Computed values

DFT (PBEsol) predicts that KBr (potassium bromide) (space group P42/mnm) has a D_calc of 1.954 g/cm³, a mean NN distance of 3.155 angstrom, a cell length a of 8.641 angstrom, a lattice constant c of 5.417 angstrom and an average distance from the K site to its 4 nearest neighbors of 3.166 angstrom. In experiments on KBr (cubic, Fm-3m), the density is 2.765 g/cm³.

hybrid DFT (HSE06) gives PbCl2F (space group I4/mmm) a D_calc of 3.779 g/cm³, a mean NN distance of 2.344 angstrom, a cell length a of 7.623 angstrom, a lattice constant c of 8.987 angstrom, a mean nearest-neighbour (NN) separation for fluorine of 2.129 angstrom and a mean nearest-neighbour (NN) separation for chlorine of 2.501 angstrom.

DFT (r2SCAN) predicts that In3GaNAs3 (space group P3m1) has a D_calc of 5.749 g/cm³, a mean NN distance of 2.400 angstrom, a cell length a of 4.037 angstrom, a lattice constant c of 13.37 angstrom and an average distance from the N site to its 4 nearest neighbors of 2.332 angstrom.

DFT (r2SCAN) gives PdIn2 (space group I4/mcm) a D_calc of 9.062 g/cm³, a mean NN distance of 2.831 angstrom, a cell length a of 6.565 angstrom, a lattice constant c of 5.715 angstrom and an average distance from the Pd site to its 10 nearest neighbors of 2.836 angstrom.

DFT (r2SCAN) gives rock-salt zinc oxide (-0.75% biaxial strain in the (110) plane) a D_calc of 6.957 g/cm³, a mean NN distance of 2.123 angstrom, a minimum first-shell distance around O of 2.123 angstrom, a longest O bond length in the first coordination shell of 2.139 angstrom and a strain perpendicular to the (110) plane of 0.705 %. As measured, unstrained ZnO (rock salt, Fm-3m) has a density of 6.91 g/cm³.

DFT (r2SCAN) gives Al4NP2Sb (space group P3m1) a D_calc of 3.221 g/cm³, a mean NN distance of 2.232 angstrom, a cell length a of 3.797 angstrom, a lattice constant c of 12.62 angstrom and an Al-site bond distance averaged over the first neighbor shell of 2.324 angstrom.

DFT (r2SCAN) predicts that Mg3CuAg2 (space group P4/mmm) has a D_calc of 5.697 g/cm³, a mean NN distance of 2.792 angstrom, a cell length a of 3.215 angstrom, a lattice constant c of 9.934 angstrom and an average distance from the Cu site to its 8 nearest neighbors of 2.731 angstrom.

hybrid DFT (HSE06) predicts that BeCd3TeS3 (space group R3m) has a D_calc of 4.862 g/cm³, a mean NN distance of 2.336 angstrom, a cell length a of 8.118 angstrom and an average distance from the Cd site to its 4 nearest neighbors of 2.621 angstrom.